Calculated properties

When a film with its surfaces parallel to the (10-10) planes of CuIn intermetallic (t ≈ 11 Å, outermost In atoms replaced with Au) is calculated with r2SCAN meta-GGA, the electron work function is 4.6 eV.
We ran DFT (PBEsol) on Br substituting for Te in Ag2ZnGeTe4 (space group I-42m) (1 in 16) and found that its near-Fermi-level density of states (DOS, window half-width ≈ 0.4 eV) is 0.305 states/eV per atom.
We ran PET-MAD-S 1.6 (machine-learned potential) on Ba substituting for Sr in strontium magnesium palladium germanide (Sr2MgPd3Ge4) (space group C222, #21) (site fraction 1/6) and found that its ΔE_sub is 0.2 eV.
When Pd4Cu5 intermetallic (space group Immm, #71) is calculated with MEAM (force field), the frequency of the lowest Γ-point optical mode (negative values denote imaginary frequencies) is 55.75 cm^-1.